First-principles data

PBE0-D3(BJ)/SMD//B3LYP-D4 gives the aqueous cleavage of the Si-O bond of SiF-O at a corner of the cube Si8O12, whose other corners bear H (a cluster model of SiO2) by F⁻ (3 further explicit waters, etchant at 1 mol/L, associative path) (remark: this method missed its lab check) an effective activation Gibbs energy at 25 °C (maximum rise above the lowest preceding minimum, reactants included) of 71.4 kJ mol⁻¹ and a log10 of the per-bond transition state theory rate in s⁻¹ at 25 °C in 1 M etchant of 0.3.
rev-vdW-DF2//r²SCAN+rVV10 gives the reaction Sn(OiPr)4* + 4 H* (on O) → Sn vacancy holding 4 H + Sn(OiPr)4(g) at a top Sn atom (originally bonded to 5 O) on bare rutile-phase SnO$_{2}$(110) slab (surface area of 1.29 nm² per cell) (remark: not checked against measurements; a state may be metastable; sensitive to the slab's thickness) a ΔE$_{des}$ of the etch product of 2.92 eV.
r²SCAN ΔSCF on HSE06 geometries predicts that an O atom (bonded to 2 Si at 1.64 Å with an angle of 137°; 3.6 Å from the defect's centre; 4.7 Å into the amorphous SiO2 from the other interface) at interstitial C (charge 0; 5.7 Å into the amorphous SiO2 from the interface) in a stack of SiO$_{2}$/4H-SiC(1$\bar{1}$00) (remark: atoms' shifts narrowly missed their lab check; one small model of the interface) has an O 1s CLS vs. the same atom with the defect absent of -0.15 eV.
PBEsol on r²SCAN geometries gives a vanadium dopant on an aluminum site in ruthenium aluminide in #221 (element-rich limits at μ$_{i}$ = μ$_{i}$(pure element) or where a vacancy formation energy reaches zero, other compounds neglected) (remark: not checked against measurements) a dissolution energy of V from bulk V (Ru-rich) of -1.23 eV and a dissolution energy of V from bulk V (Al-rich) of 0.02 eV.
GGA-PBEsol predicts that a single Co adatom on Cu(100) with Pt in a quarter of its top layer (remark: not checked against measurements; the added element's arrangement is assumed) has a hopping barrier along the easiest diffusion direction of 0.800 eV and a barrier for replacement of a surface-layer atom by the adatom (exchange process) of 0.939 eV.
LC-ωPBE + transition-state theory with a kT/h prefactor gives C dangling bond with three C back-bonds near the SiO$_{2}$-on-diamond(111) interface (0.7 Å into the diamond from interface 1, total charge 0, reaction: C• + H2 → C-H + H) (remark: one path at one site in one model; not checked against measurements) a log₁₀ of the forward reaction rate (s⁻¹) including zero-point energy at 125 °C of 5.7, a log₁₀ of the forward reaction rate (s⁻¹) including zero-point energy at 400 °C of 8.9, a log10 k_−1 (k_−1 in s⁻¹, reverse step, ZPE-corrected) at 125 °C of 4.6 and a log10 k_−1 (k_−1 in s⁻¹, reverse step, ZPE-corrected) at 400 °C of 8.2.
PBE0-D3(BJ) on r²SCAN+rVV10 geometries gives the reaction Ti-O + NH3 → Ti-NH2 + H-O of one molecule with one Ti-O bond in SrTiO$_{3}$ glass (average of 3 typical bonds) (remark: barely checked against measurements; a learned potential made the glass; probably about 0.2 eV too low, to judge by coupled cluster on molecules; the search is unsure in glasses with a metal; at some sites the attacked bond doesn't fully break) an energy of the activated complex relative to the free gas and the bare glass of 1.78 eV.
r²SCAN+rVV10 gives perovskite SrHfO$_{3}$ with 1 In and 1 Ta both substituting for Hf per 8 formula units (lowest-energy config. found, stress = 0, SG P$\bar{1}$) (remark: not checked against measurements) a mean distance between indium and its coordinating neighbours of 2.140 Å, a minimum In bond distance d$_{min}$ of 2.114 Å, an effective coordination number (ECN) of indium of 5.9, a largest deviation of In from its ideal lattice site of 0.00 Å and a largest deviation of O from its ideal lattice site of 0.43 Å.